Computed values

r²SCAN with HSE06 band edges predicts that O-site Cl in indium(II) oxide (I4/mmm, no. 139) has a (1+/0) CTL above the VBM of 1.61 eV and a donor ionization energy (1+/0) of 0.02 eV.

r2SCAN meta-GGA gives the (100) surface of HoWB4 (Pbam) (ending in B (out of HoWB) over B, HoW (out of HoWB) and B) a work function φ of 4.32 eV.

HSE06 hybrid DFT gives a (110)-oriented HgCu₂SiSeS₃ surface (Cm, no. 8) (half a layer of Hg termination above Se, from the bulk band edges) an electron affinity χ of 4.09 eV.

r2SCAN meta-GGA predicts that the (101) surface of FePd7 (I4/mmm) (ending in half a plane of Fe over Pd) has an outward relaxation of surface Fe atoms relative to the slab center of -0.31 Å.

r²SCAN with HSE06 band edges predicts that N on S's site in Na6MgS4 (P63mc) (site 2b at 1/3 2/3 0.06) has a PL FWHM (300 K, hole capture, initial charge -1) of 0.51 eV.

r2SCAN meta-GGA predicts that a (100)-oriented cubic Laves phase Ni₂Y surface (half a layer of Y termination above 2 Ni) has a surface energy per unit area of 1.57 J/m^2.

r²SCAN with HSE06 band edges gives a Mg-site vacancy in magnesium chromate(VI) (Cmcm, no. 63) a zero-phonon energy for electron capture at a centre of charge -1 of 2.21 eV, a Franck–Condon shift for electron capture at charge -1 of 0.58 eV, a mean phonon energy of the q → q − 1 electron-capture transition with q = -1 of 76 meV, a lower bound on the Huang–Rhys factor S for electron capture in charge state -1 of 7.6, a classical nonradiative multiphonon (NMP) barrier for electron capture in charge state -1 of 1.16 eV and a peak photon energy emitted if electron capture by the -1 charge state is radiative of 1.63 eV.

r²SCAN+rVV10 gives the (210) surface of Ba2As2S5 (Pca21) (ending in Ba (out of Ba4S2) over S, S (out of AsS3), half a plane of S, AsS2 (out of AsS3), AsS2, Ba3S2 (out of Ba4S2) and As, from the bulk band edges) an IP of 4.75 eV.